{"formula": "zircon-type ZrSiO₄", "case": "complex formed by a H interstitial defect and a H interstitial defect, charge +1, spin 1/2, about C1 symmetry, nucleus: O with 1 Si at 1.61 Å and 2 Zr at 2.17 to 2.20 Å, 2.17 Å from the atom with the most spin", "xc": "DD-PBE0 on HSE06 geometries", "remark": "this charge is never the stable one; the sign means little, as η is near 1", "e²qQ/h for ¹⁷O [MHz]": 2.73}
{"formula": "Hf(HI)NI₂(a) → HfNI₂(a) + HI(a), HfN(100), Hf/N termination", "xc": "harmonic transition-state theory on RPBE//rev-vdW-DF2", "remark": "freeing the products takes more than this barrier; a reactant or product has no intact minimum", "log₁₀ of the forward rate constant k_f (s⁻¹) at 200 °C": 11.0, "log₁₀ of the forward rate constant k_f (s⁻¹) at 300 °C": 11.3, "log₁₀ of the forward rate constant k_f (s⁻¹) at 400 °C": 11.5}
{"formula": "AlN (aluminium nitride)", "case": "complex formed by a substitutional Ti impurity at the Al site and a substitutional Ge impurity at the Al site, charge +1, spin 1/2, about Cs symmetry, nucleus: Al with 4 N at 1.88 to 1.91 Å, 3.02 Å from the atom with the most spin", "xc": "r²SCAN on HSE06 geometries", "remark": "the isotropic part lacks core polarization", "²⁷Al isotropic hyperfine coupling constant [MHz]": 21.9, "b(²⁷Al) = (A_∥ − A_iso)/2 [MHz]": 0.88}
{"formula": "supported Pd_4 cluster on 1L HfS₂ (1T polytype)", "case": "lowest form found, unreacted with the surface", "xc": "HSE06+D3(BJ)//r²SCAN+rVV10", "remark": "the same calculation in r2SCAN+rVV10 missed its lab check; rests on an intact structure that is metastable against reacting with the surface", "ΔE of fission into supported clusters of size 2 and 2 [eV]": 0.05}
{"formula": "Cu occupying Ni sites at the coincidence-lattice interface of NiAl(110) against Si-terminated SiC(111) of the 3C polytype", "case": "most stable site, one solute atom per 1.16 nm², matched at 10:14 surface cells, rotated by 10.9°, SiC strained by 1.4% and -0.6%", "xc": "r²SCAN", "remark": "an idealized interface, with no sites tried inside the SiC", "V_Vor(Cu solute) [Å³]": 13.6}
{"formula": "amorphous In-Zn oxide (In:Zn = 2:1)", "case": "O atom (bonded to 3 In and 1 Zn; 3.08 Å from the defect) at an O vacancy holding two H (charge +2; as one H on metal and a hydroxyl; the missing O was bonded to 1 In and 2 Zn; nearest metals Zn at 1.7 Å, In at 2.1 Å, Zn at 2.5 Å, In at 3.4 Å and In at 3.5 Å)", "xc": "LAK on r²SCAN geometries", "remark": "such values missed their lab check; a learned potential made the glass; the sign means little, as η is near 1", "NQCC C_Q for ¹⁷O [MHz]": 2.55}
{"formula": "reactant complex of the gas-phase ligand exchange Ni(acac)2 + AlH(CH3)2 → NiH(acac) + Al(acac)(CH3)2", "case": "triplet; acac: acetylacetonate", "xc": "ωB97X-D3(BJ)", "length of the extra nickel-carbon bond connecting the two reaction partners [Å]": 2.34, "Ni–C Mayer BO (additional inter-reactant bond)": 0.33, "Hirshfeld partial charge summed over the first reactant's atoms [e]": 0.20, "sum of atomic spin populations over the first reactant": 1.95}
{"formula": "antipolar orthorhombic ZrO₂ (space group Pbca) in which vanadium substitutes for 6.25% of the cations and nitrogen for 3.12% of the anions", "case": "stress-free, one quasi-random Zr30V2O62N2 cell", "xc": "r²SCAN", "remark": "not checked against measurements", "min(a_pc, b_pc, c_pc) [Å]": 5.029, "length of the middle pseudocubic axis [Å]": 5.088, "largest pseudocubic lattice parameter [Å]": 5.251}